DFT results

[Ce(SO₄)(H₂O)₇]²⁺(aq), tricapped trigonal prismatic, singlet, ligand bound by 2 sulfuryl O; ligand, in any protonation state: sulfate | B3LYP-D4/C-PCM with 12 explicit outer waters | mean bond length from Ce to the ligand's sulfuryl O: 2.396 Å | mean bond length from Ce to water: 2.469 Å | number of hydrogen bonds donated to the outer waters: 12 | number of hydrogen bonds accepted from the outer waters: 5